Simulation summary

Crystal, Space group, System, Functional, Remark, Result
TiSi2, Fddd, "Sb migration by the interstitial mechanism, axes a < b < c", optB86b-vdW on r²SCAN geometries, not checked against measurements, "activation energy for migration in three dimensions 2.04 eV; transition-state solution energy of Sb, highest saddle, vs. elemental bulk Sb 5.25 eV"
a-Ga-Zn-O (cation ratio Ga:Zn = 1:2), -, "O atom (bonded to 1 Ga and 3 Zn; 3.22 Å from the defect) at an O vacancy (charge +2; the missing O was bonded to 1 Ga and 2 Zn; nearest metals Zn at 2.3 Å, Zn at 2.6 Å, Ga at 2.9 Å, Zn at 3.1 Å and Zn at 3.1 Å)", LAK on r²SCAN geometries, such values missed their lab check; a learned potential made the glass, electric quadrupole coupling constant C_Q of the O-17 nucleus -3.19 MHz